Calculated properties

Formula	Space group	System	Theory	Remark	ΔE<sub>sub</sub> [eV]
V2WMoSi8	P2/m	Nb substituting for V (site 2 of 2), 1 in 4	GGA-PBEsol	-	0.04
BaSe2S	P-421m	K substituting for Ba, 1 in 8	r²SCAN	-	3.02
tetragonal Rh<sub>2</sub>MnTi<sub>3</sub>	P4/mmm	Mo substitutional on Ti (Mo<sub>Ti</sub>) (14-fold site), substitution level 1/12	HSE06	-	1.91
orthorhombic AlZn<sub>3</sub>La<sub>2</sub>Ge<sub>4</sub>	C222	Ni substitutional on Ge (Ni<sub>Ge</sub>) (site 1 of 3), substitution level 1/12	r2SCAN+rVV10	-	-0.67
hexagonal SnTi<sub>4</sub>C<sub>2</sub>P	P-6m2	W substitutional on Ti (W<sub>Ti</sub>) (site 2 of 2), substitution level 1/16	r²SCAN	-	1.60
trigonal Cu<sub>8</sub>Mg<sub>3</sub>Sr	P3m1	Mn substitutional on Mg (Mn<sub>Mg</sub>) (next to 12 Cu and 4 Mg), substitution level 1/9	r²SCAN	-	0.40
MoTe<sub>2</sub>	-	Nb substitutional on Mo (Nb<sub>Mo</sub>) in a sheet, substitution level 1/12	MACE-MPA-0 (machine-learned potential)	-	-0.32
trigonal Zn<sub>2</sub>Au<sub>2</sub>Ba<sub>3</sub>As<sub>4</sub>	P-3m1	Cd substitutional on Au (Cd<sub>Au</sub>), substitution level 1/6	GGA-PBEsol	-	0.91
tetragonal CoTi<sub>4</sub>Zr	P4/mmm	Ta substitutional on Zr (Ta<sub>Zr</sub>), substitution level 1/4	r²SCAN	doubtful	0.27
rhombohedral AlAg<sub>4</sub>Mg<sub>3</sub>	R-3m	Cd substitutional on Al (Cd<sub>Al</sub>), substitution level 1/4	r2SCAN-L	doubtful: it includes the strain energy of another functional's geometry	-0.02
hexagonal TiZr<sub>2</sub>C	P-6m2	B substitutional on C (B<sub>C</sub>), substitution level 1/8	r²SCAN	-	1.24
YMn2PN	Cmcm	Lu substituting for Y, 1 in 6	r²SCAN	doubtful: it relaxed to a cell whose proportions differ from the given one's by over 8%	0.22
monoclinic Ta<sub>3</sub>YN<sub>6</sub>	P2<sub>1</sub>/m	As substitutional on N (As<sub>N</sub>) (site 6 of 6), substitution level 1/24	GGA-PBEsol	doubtful: the cell isn't fully relaxed	4.70
tetragonal TlNa<sub>2</sub>PO<sub>4</sub>	I-42m	S substitutional on O (S<sub>O</sub>), substitution level 1/16	GGA-PBEsol	-	2.66
Co2Hf3Ge4	C2/m	Si substituting for Ge (3-fold site), 1 in 16	r²SCAN	doubtful: the cells may be in different spin or electronic states, so their differences needn't come from the stated change	-1.16
PbCdI4	C2/m	Bi_Cd, 1 in 6	vdW-DF-cx	doubtful	1.52
orthorhombic Sn<sub>3</sub>GaAg<sub>4</sub>Sr<sub>2</sub>	C222	Ba substitutional on Sr (Ba<sub>Sr</sub>), substitution level 1/6	HSE06	-	-0.16
Ti2NbSi6	C222	Bi substituting for Si (14-fold site), 1 in 24	r2SCAN+SOC	doubtful: it includes the strain energy of another functional's geometry	2.40
orthorhombic AlB<sub>2</sub>PAs<sub>2</sub>	Imm2	Si substitutional on As (Si<sub>As</sub>), substitution level 1/18	LDA	doubtful: it includes the strain energy of another functional's geometry	0.81
Al3NP2	Imm2	Zn substituting for Al (next to 2 N), 1 in 27	PET-OMAD-S (machine-learned potential)	-	1.41
MoNi2Si2	P4/mbm	Sb substituting for Si, 1 in 12	GGA-PBEsol	-	2.57
wurtz-stannite CdAg<sub>2</sub>SiS<sub>4</sub>	-	W substitutional on Cd (W<sub>Cd</sub>), substitution level 1/4	BEEF-vdW	doubtful: it includes the strain energy of another functional's geometry	4.10
monoclinic Cu<sub>2</sub>YO<sub>4</sub>	C2/c	Ni substitutional on Cu (Ni<sub>Cu</sub>), substitution level 1/8	r2SCAN+rVV10	-	-0.78
tetragonal AuPd<sub>6</sub>Pt	P4/mmm	Ir substitutional on Pt (Ir<sub>Pt</sub>), substitution level 1/4	GGA-PBEsol	-	0.51